Simulation summary

[r²SCAN+rVV10] orthorhombic Sr5Al2Bi6 (Pbam, orthorhombic): nearest-neighbour Al–Bi distance = 2.78 Å, nearest-neighbour Sr–Bi distance = 3.33 Å
[r²SCAN] trigonal K2RhN2 (P-3m1, trigonal): heat of formation = -0.16 eV per atom
[r²SCAN] monoclinic Hf4InN (P2/m, monoclinic): reflectance at 450 nm = 47 %, reflectance at 550 nm = 51 %, reflectance at 633 nm = 53 %, reflectance at 650 nm = 53 %
[r²SCAN] tetragonal Ba2CaLa (P4mm, tetragonal): Im ε_inter at ħω = 0.5 eV = 70, Im ε_inter at ħω = 0.75 eV = 43, Im ε_inter at ħω = 1 eV = 31, Im ε_inter at ħω = 1.25 eV = 22, Im ε_inter at ħω = 1.5 eV = 17, Im ε_inter at ħω = 2 eV = 11
[r²SCAN] MgCu4Zn2 (I4/mmm): 3d-projected electron count per Cu site in the occupied bands = 9.8, E_F-referenced center of mass of the occupied Cu 3d partial DOS = -3.23 eV, 3d-projected electron count per Zn site in the occupied bands = 10, E_F-referenced center of mass of the occupied Zn 3d partial DOS = -7.71 eV
[r²SCAN+U] cubic Fr2CoF6 (Fm-3m, cubic): convex hull distance ΔE_hull = 0.0 meV per atom, mass per unit volume = 5.44 g/cm³, formation energy with SOC = -2.475 eV per atom
[r²SCAN] Nb2CoIrSn2 (Pm): 4d-projected electron count per Nb site in the occupied bands = 4.2, Nb 4d-band center vs. VBM (occupied states) = -2.00 eV, 3d-projected electron count per Co site in the occupied bands = 7.9, Co 3d-band center vs. VBM (occupied states) = -1.46 eV, 5d-projected electron count per Ir site in the occupied bands = 8.0, Ir 5d-band center vs. VBM (occupied states) = -2.98 eV
[r²SCAN+rVV10] triclinic C11H11Cl2N3O3 (P-1, triclinic): 2p-projected electron count per C site in the occupied bands = 2.5, C 2p-band center vs. VBM (occupied states) = -5.70 eV, 1s-projected electron count per H site in the occupied bands = 0.6, H 1s-band center vs. VBM (occupied states) = -5.88 eV, 2p-projected electron count per O site in the occupied bands = 4.6, O 2p-band center vs. VBM (occupied states) = -3.41 eV
[r²SCAN] tetragonal Ni7GaSb2As2 (I4/mmm, tetragonal): V_zz at the Ga nucleus = -0.81 ×10²¹ V/m², η_Q(Ga) = 0.00, size of the Ga NMR quadrupolar coupling C_Q = 3.34 MHz, highest-frequency Ga NQR line = 1.67 MHz, V_zz at the Sb nucleus = 3.84 ×10²¹ V/m², η_Q(Sb) = 0.00
[r²SCAN] monoclinic Ag2Au2In (C2/m, monoclinic): average net Bader charge per Ag atom = 0.07 e, average net Bader charge per Au atom = -0.43 e, average net Bader charge per In atom = 0.72 e
[r²SCAN] rhombohedral YScGeSe (R3m, rhombohedral): Im ε_inter at ħω = 3 eV = 9.7, Im ε_inter at ħω = 5 eV = 5.6
[r²SCAN] tetragonal SrAg2Al2 (P4/nmm, tetragonal): mean atomic volume = 22.0 Å^3/atom